Simulation summary

GeSi3O8 (space group C2); rigid-ion Morse (force field); volume 14 Å3/atom